Calculated properties

AlN, vanadium atom occupying an aluminum lattice site; r2SCAN meta-GGA; QTAIM charge of the V atom with the defect in the +2 charge state 2.04 e; QTAIM charge of the V atom with the defect in the +1 charge state 1.89 e; QTAIM charge of the V atom with the defect in the 0 charge state 1.67 e; QTAIM charge of the V atom with the defect in the -1 charge state 1.36 e
diamond-cubic Ge (space group Fd-3m), vanadium (V, which isn't a vacancy) on Ge's site; r2SCAN meta-GGA; QTAIM charge of the V atom with the defect in the -1 charge state 1.00 e